First-principles data

WRuB [C2/m]; r²SCAN; tungsten 5d density of states at the Fermi energy per eV per tungsten atom 0.65; ruthenium 4d density of states at the Fermi energy per eV per ruthenium atom 0.63; boron 2p density of states at the Fermi energy per eV per boron atom 0.10
Ni2Cu3Zn3 [Pmmm]; r²SCAN; nickel 3d density of states at the Fermi energy per eV per nickel atom 0.65; copper 3d density of states at the Fermi energy per eV per copper atom 0.10; zinc 3d density of states at the Fermi energy per eV per zinc atom 0.010
Fe2CoRh [P4/mmm]; r²SCAN; iron 3d density of states at the Fermi energy per eV per iron atom 0.87; cobalt 3d density of states at the Fermi energy per eV per cobalt atom 0.16; rhodium 4d density of states at the Fermi energy per eV per rhodium atom 0.33
CaPdGe3 [P2/m]; r²SCAN; calcium 3d density of states at the Fermi energy per eV per calcium atom 0.24; palladium 4d density of states at the Fermi energy per eV per palladium atom 0.17; germanium 4s density of states at the Fermi energy per eV per germanium atom 0.034; germanium 4p density of states at the Fermi energy per eV per germanium atom 0.27
tetragonal BaNiBiAs [P4/nmm]; r2SCAN+rVV10; barium 5d density of states at the Fermi energy per eV per barium atom 0.73; nickel 3d density of states at the Fermi energy per eV per nickel atom 1.08; bismuth 6s density of states at the Fermi energy per eV per bismuth atom 0.039; bismuth 6p density of states at the Fermi energy per eV per bismuth atom 0.53; arsenic 4s density of states at the Fermi energy per eV per arsenic atom 0.016; arsenic 4p density of states at the Fermi energy per eV per arsenic atom 0.68
tetragonal HfZrMo [I4mm]; r²SCAN; hafnium 5d density of states at the Fermi energy per eV per hafnium atom 0.81; zirconium 4d density of states at the Fermi energy per eV per zirconium atom 0.90; molybdenum 4d density of states at the Fermi energy per eV per molybdenum atom 1.12
monoclinic Tl6Te3S [C2/m]; r2SCAN+rVV10; thallium 6s density of states at the Fermi energy per eV per thallium atom 0.006; thallium 6p density of states at the Fermi energy per eV per thallium atom 0.016; tellurium 5s density of states at the Fermi energy per eV per tellurium atom 0.002; tellurium 5p density of states at the Fermi energy per eV per tellurium atom 0.046; sulfur 3p density of states at the Fermi energy per eV per sulfur atom 0.010
tetragonal Y2NiIr4Si3 [P-4m2]; r²SCAN; yttrium 4d density of states at the Fermi energy per eV per yttrium atom 0.51; nickel 3d density of states at the Fermi energy per eV per nickel atom 0.91; iridium 5d density of states at the Fermi energy per eV per iridium atom 0.35; silicon 3p density of states at the Fermi energy per eV per silicon atom 0.28